{"formula": "Y₃Ir₂AuZn₃", "sg": "P-62m, no. 189", "xc": "r²SCAN", "intensity reflection coefficient at 450 nm [%]": 55, "intensity reflection coefficient at 550 nm [%]": 52, "intensity reflection coefficient at 633 nm [%]": 61, "intensity reflection coefficient at 650 nm [%]": 64}
{"formula": "WNi₄Pt", "sg": "F-43m, no. 216", "xc": "r²SCAN", "intensity reflection coefficient at 450 nm [%]": 61, "intensity reflection coefficient at 550 nm [%]": 69, "intensity reflection coefficient at 633 nm [%]": 67, "intensity reflection coefficient at 650 nm [%]": 67}
{"formula": "Sc₂RuPt", "sg": "P4/mmm, no. 123", "xc": "r²SCAN", "intensity reflection coefficient at 450 nm [%]": 39, "intensity reflection coefficient at 550 nm [%]": 49, "intensity reflection coefficient at 633 nm [%]": 60, "intensity reflection coefficient at 650 nm [%]": 61}
{"formula": "Pd₄Cu₇Au", "sg": "P-3m1, no. 164", "xc": "r²SCAN", "intensity reflection coefficient at 450 nm [%]": 54, "intensity reflection coefficient at 550 nm [%]": 62, "intensity reflection coefficient at 633 nm [%]": 66, "intensity reflection coefficient at 650 nm [%]": 66}
{"formula": "Zn₂InAs₂", "sg": "P-3m1, no. 164", "xc": "r²SCAN", "intensity reflection coefficient at 450 nm [%]": 49, "intensity reflection coefficient at 550 nm [%]": 49, "intensity reflection coefficient at 633 nm [%]": 50, "intensity reflection coefficient at 650 nm [%]": 50}
{"formula": "Sr₂CuH₆", "sg": "I4/mmm, no. 139", "xc": "r²SCAN", "intensity reflection coefficient at 450 nm [%]": 11, "intensity reflection coefficient at 550 nm [%]": 11, "intensity reflection coefficient at 633 nm [%]": 46, "intensity reflection coefficient at 650 nm [%]": 51}
{"formula": "La₈Cu₂In", "sg": "C2/m, no. 12", "xc": "r²SCAN", "intensity reflection coefficient at 450 nm [%]": 62, "intensity reflection coefficient at 550 nm [%]": 67, "intensity reflection coefficient at 633 nm [%]": 66, "intensity reflection coefficient at 650 nm [%]": 66}
{"formula": "CeAu₂Cd", "sg": "Fm-3m, no. 225", "xc": "r²SCAN", "intensity reflection coefficient at 450 nm [%]": 41, "intensity reflection coefficient at 550 nm [%]": 53, "intensity reflection coefficient at 633 nm [%]": 56, "intensity reflection coefficient at 650 nm [%]": 58}
{"formula": "Ba2ZnGa3Al4", "sg": "P-4m2", "xc": "r²SCAN", "intensity reflection coefficient at 450 nm [%]": 61, "intensity reflection coefficient at 550 nm [%]": 58, "intensity reflection coefficient at 633 nm [%]": 56, "intensity reflection coefficient at 650 nm [%]": 56}
{"formula": "Mo₆RuGa", "sg": "Pm-3, no. 200", "xc": "r²SCAN", "intensity reflection coefficient at 450 nm [%]": 65, "intensity reflection coefficient at 550 nm [%]": 67, "intensity reflection coefficient at 633 nm [%]": 66, "intensity reflection coefficient at 650 nm [%]": 66}
{"formula": "TaPd₆Cu", "sg": "P4/mmm, no. 123", "xc": "r²SCAN", "intensity reflection coefficient at 450 nm [%]": 62, "intensity reflection coefficient at 550 nm [%]": 65, "intensity reflection coefficient at 633 nm [%]": 64, "intensity reflection coefficient at 650 nm [%]": 63}
{"formula": "MgPdPt", "sg": "Pnma, no. 62", "xc": "r²SCAN", "intensity reflection coefficient at 450 nm [%]": 54, "intensity reflection coefficient at 550 nm [%]": 58, "intensity reflection coefficient at 633 nm [%]": 61, "intensity reflection coefficient at 650 nm [%]": 61}
{"formula": "Mg2In2Bi", "sg": "P-1", "xc": "r2SCAN+rVV10", "intensity reflection coefficient at 450 nm [%]": 79, "intensity reflection coefficient at 550 nm [%]": 76, "intensity reflection coefficient at 633 nm [%]": 77, "intensity reflection coefficient at 650 nm [%]": 77}
{"formula": "La6Ir2AsSe3", "sg": "C2/m", "xc": "r2SCAN+rVV10", "intensity reflection coefficient at 450 nm [%]": 38, "intensity reflection coefficient at 550 nm [%]": 35, "intensity reflection coefficient at 633 nm [%]": 28, "intensity reflection coefficient at 650 nm [%]": 27}
{"formula": "MoCo₂B₄", "sg": "Immm, no. 71", "xc": "r²SCAN", "intensity reflection coefficient at 450 nm [%]": 48, "intensity reflection coefficient at 550 nm [%]": 56, "intensity reflection coefficient at 633 nm [%]": 59, "intensity reflection coefficient at 650 nm [%]": 60}
{"formula": "Pd4Au", "sg": "Immm", "xc": "r²SCAN", "intensity reflection coefficient at 450 nm [%]": 63, "intensity reflection coefficient at 550 nm [%]": 67, "intensity reflection coefficient at 633 nm [%]": 70, "intensity reflection coefficient at 650 nm [%]": 71}
{"formula": "MgPd2Al", "sg": "P4/mmm", "xc": "r²SCAN", "intensity reflection coefficient at 450 nm [%]": 32, "intensity reflection coefficient at 550 nm [%]": 59, "intensity reflection coefficient at 633 nm [%]": 80, "intensity reflection coefficient at 650 nm [%]": 83}
{"formula": "PdIn₂Sn₂", "sg": "I4₁/amd, no. 141", "xc": "r²SCAN", "intensity reflection coefficient at 450 nm [%]": 75, "intensity reflection coefficient at 550 nm [%]": 77, "intensity reflection coefficient at 633 nm [%]": 74, "intensity reflection coefficient at 650 nm [%]": 74}
{"formula": "Sr2CaAgN", "sg": "P4/mmm", "xc": "r2SCAN+rVV10", "intensity reflection coefficient at 450 nm [%]": 32, "intensity reflection coefficient at 550 nm [%]": 22, "intensity reflection coefficient at 633 nm [%]": 20, "intensity reflection coefficient at 650 nm [%]": 19}
{"formula": "Y₈CTe₄S₃", "sg": "R-3m, no. 166", "xc": "r²SCAN", "intensity reflection coefficient at 450 nm [%]": 25, "intensity reflection coefficient at 550 nm [%]": 34, "intensity reflection coefficient at 633 nm [%]": 37, "intensity reflection coefficient at 650 nm [%]": 37}
{"formula": "Pt₁₂Ga₃Sn", "sg": "P4/mmm, no. 123", "xc": "r²SCAN", "intensity reflection coefficient at 450 nm [%]": 66, "intensity reflection coefficient at 550 nm [%]": 64, "intensity reflection coefficient at 633 nm [%]": 65, "intensity reflection coefficient at 650 nm [%]": 64}
{"formula": "CaFeCoC₂", "sg": "I-4m2, no. 119", "xc": "r²SCAN", "intensity reflection coefficient at 450 nm [%]": 41, "intensity reflection coefficient at 550 nm [%]": 45, "intensity reflection coefficient at 633 nm [%]": 44, "intensity reflection coefficient at 650 nm [%]": 43}
{"formula": "CrMnCuAu", "sg": "I-4m2, no. 119", "xc": "r²SCAN", "intensity reflection coefficient at 450 nm [%]": 50, "intensity reflection coefficient at 550 nm [%]": 50, "intensity reflection coefficient at 633 nm [%]": 51, "intensity reflection coefficient at 650 nm [%]": 51}
{"formula": "Pd₆Zn₅As", "sg": "Immm, no. 71", "xc": "r²SCAN", "intensity reflection coefficient at 450 nm [%]": 47, "intensity reflection coefficient at 550 nm [%]": 56, "intensity reflection coefficient at 633 nm [%]": 67, "intensity reflection coefficient at 650 nm [%]": 70}